{"compound": "Sr-doped polar orthorhombic HfO2 (Pca2₁) with Sr on 3.12% of cation sites and charge-compensating vacancies on 1.56% of O sites", "system": "(111) epitaxial film, +3% biaxial strain, alloy modeled by one Hf31SrO63 SQS", "method": "r2SCAN+rVV10", "average effective coordination number of Sr": 6.3, "mean Sr bond length [Å]": 2.458, "average effective coordination number of Hf": 6.4, "mean Hf bond length [Å]": 2.136, "average effective coordination number of O": 3.3, "mean O bond length [Å]": 2.139}
{"compound": "Sr-doped, O-deficient tetragonal ZrO2 (P42/nmc) with Sr on 6.25% of cation sites and compensating vacancies on 3.12% of O sites", "system": "in-plane lattice fixed to the polar phase's (111) plane at +2% biaxial strain, most stable orientation of this phase, one Zr30Sr2O62 special quasirandom structure", "method": "r2SCAN+rVV10", "remark": "the tetragonal cell is distorted, and is tetragonal only on average", "average effective coordination number of Sr": 7.7, "mean Sr bond length [Å]": 2.479, "average effective coordination number of Zr": 6.4, "mean Zr bond length [Å]": 2.147, "average effective coordination number of O": 3.2, "mean O bond length [Å]": 2.156}
{"compound": "polar orthorhombic (Pca21) ZrO2 with Sr on 3.12% of the cation sites and compensating vacancies on 1.56% of the O sites", "system": "(111) film at +1% biaxial strain, one quasi-random Zr31SrO63 cell", "method": "r2SCAN+rVV10", "average effective coordination number of Sr": 6.3, "mean Sr bond length [Å]": 2.450, "average effective coordination number of Zr": 6.6, "mean Zr bond length [Å]": 2.148, "average effective coordination number of O": 3.3, "mean O bond length [Å]": 2.149}
{"compound": "monoclinic (P21/c) Hf0.5Zr0.5O2 with Sr on 6.25% of the cation sites and compensating vacancies on 3.12% of the O sites", "system": "clamped to the polar phase's (111) plane at +2% biaxial strain, in its own lowest orientation, one quasi-random Hf15Zr15Sr2O62 cell", "method": "r2SCAN+rVV10", "average effective coordination number of Sr": 5.6, "mean Sr bond length [Å]": 2.433, "average effective coordination number of Hf": 6.5, "mean Hf bond length [Å]": 2.120, "average effective coordination number of Zr": 6.4, "mean Zr bond length [Å]": 2.133}
{"compound": "Sr-doped polar orthorhombic Hf0.5Zr0.5O2 (Pca2₁) with Sr on 3.12% of cation sites and charge-compensating vacancies on 1.56% of O sites", "system": "(111) epitaxial film, +2% biaxial strain, alloy modeled by one Zr16Hf15SrO63 SQS", "method": "r2SCAN+rVV10", "average effective coordination number of Sr": 6.3, "mean Sr bond length [Å]": 2.456, "average effective coordination number of Hf": 6.6, "mean Hf bond length [Å]": 2.138, "average effective coordination number of Zr": 6.5, "mean Zr bond length [Å]": 2.150}